Computed values

Crystal, Symmetry, Theory, Remark, Result
orthorhombic PbZn3SSe3, Pmm2, OFR2, doubtful, harmonic mean of the directional hole effective masses 0.485 m₀
CsIn4I5, I4/m, DFT-LDA, -, harmonic mean of the directional hole effective masses 0.510 m₀
rhombohedral Na3VS3Se, R3m, vdW-DF3-opt1, doubtful, harmonic mean of the directional hole effective masses 4.558 m₀
ScPdAs, F-43m, DFT (PBEsol), -, harmonic mean of the directional hole effective masses 0.212 m₀; shear modulus (VRH average) 43.72 GPa; Young's modulus (Voigt–Reuss–Hill average) 117.0 GPa; C11 156.8 GPa; C12 102.9 GPa
tetragonal Li2ZnGeTe4, I-42m, TASK, doubtful, harmonic mean of the directional hole effective masses 0.457 m₀
rhombohedral Li4CaBi2, R-3m, DFT (PBEsol), -, harmonic mean of the directional hole effective masses 0.168 m₀; shear modulus (VRH average) 25.01 GPa; Young's modulus (Voigt–Reuss–Hill average) 58.70 GPa; C11 73.89 GPa; C12 11.83 GPa
rhombohedral BaSrAsBr, R3m, vdW-DF2, doubtful, harmonic mean of the directional hole effective masses 1.547 m₀
rhombohedral Ba3P2S8, R-3m, r2SCAN+D3(BJ)-ATM, doubtful, harmonic mean of the directional hole effective masses 1.055 m₀
Y3NO3, R-3m, DFT (PBEsol), -, harmonic mean of the directional hole effective masses 0.870 m₀; shear modulus (VRH average) 51.12 GPa; Young's modulus (Voigt–Reuss–Hill average) 136.9 GPa; C11 212.9 GPa; C12 116.0 GPa
rhombohedral Rb2KAu3Bi2, R-3m, DFT (PBEsol), -, harmonic mean of the directional hole effective masses 0.404 m₀
V2WO8, Cm, MS-PBEl, -, harmonic mean of the directional hole effective masses 3.178 m₀
monoclinic Cs2H2S, C2/c, r2SCAN meta-GGA, doubtful, harmonic mean of the directional hole effective masses 2.302 m₀
orthorhombic LuAlTa2O8, Imm2, MS1, -, harmonic mean of the directional hole effective masses 2.677 m₀
cubic Rb2MgCdF6, Fm-3m, optB88-vdW, doubtful, harmonic mean of the directional hole effective masses 7.985 m₀
monoclinic ordered Sn0.2Si0.4Ge0.4, Cm, HSEsol, -, harmonic mean of the directional hole effective masses 0.142 m₀; formation energy referenced to the C2/m phases of SnSi4 and SnGe4 9.463 meV/atom
Al3PAs2, Imm2, DFT-LDA, -, harmonic mean of the directional hole effective masses 0.272 m₀